With r2SCAN on HSE06 geometries, we obtain for B incorporated on the Ga sublattice next to Mn incorporated on the Ga sublattice in wurtzite GaN (P6_3mc) (charge -1, spin 5/2, about C1 symmetry, nucleus: Ga with 4 N at 1.90 to 1.97 Å, 3.2 Å from the atom with the most spin) a ⁶⁹Ga quadrupole coupling constant of -12.1 MHz and a Voronoi spin population of the atom of 0.011 electrons.
With r2SCAN on HSE06 geometries, we obtain for Mg incorporated on the Ga sublattice next to Si incorporated on the Ga sublattice in monoclinic Ga2O3 (charge +1, spin 1/2, on the Ga site with 4 O at a mean 1.84 Å and the Ga site with 6 O at a mean 2.00 Å, about C1 symmetry, nucleus: Ga with 4 O at 1.82 to 1.86 Å, 3.27 Å from the atom with the most spin) a ⁶⁹Ga quadrupole coupling constant of -22.8 MHz and a Voronoi spin population of the atom of -0.002 electrons.